- single Sc atom on freestanding pristine monolayer WSe2 in the 1H phase, where the atom settles on the sheet: r²SCAN+rVV10 net Bader charge of Sc 0.91 e, Sc magnetic moment (Hirshfeld) 1.66 Bohr magnetons, total magnetic moment 3 Bohr magnetons, minimum Sc–Se distance 2.68 Å, minimum Sc–W distance 3.51 Å
- rhenium (P6_3/mmc), Sc solute atom at an Re lattice site near the I2 SF on (0001): DFT (r2SCAN) scandium Bader net charge at the nearest site to the fault plane 1.52 e, dNN(Sc), site closest to fault plane 2.821 Å, scandium Bader net charge away from the fault (bulk-like site) 1.50 e, nearest-neighbor distance of Sc far from the fault 2.815 Å, relaxation volume at a bulk-like site far from the fault plane 5.1 Å³
- single Sc atom on suspended single-layer 1H-TaS2 with one V_S in the top face, landing site when arriving from above: rev-vdW-DF2 net Bader charge of Sc 1.53 e, Sc magnetic moment (Hirshfeld) 0.00 Bohr magnetons, total magnetic moment 0 Bohr magnetons, minimum Sc–S distance 2.35 Å, minimum Sc–Ta distance 3.17 Å
- one Sc atom on free-standing monolayer h-BN with a four-atom hole (one N and its three neighbours), where it lands: r²SCAN+rVV10 net Bader charge of Sc 2.02 e, Sc magnetic moment (Hirshfeld) 0.01 Bohr magnetons, total magnetic moment 3 Bohr magnetons, minimum Sc–N distance 2.04 Å, minimum Sc–B distance 2.66 Å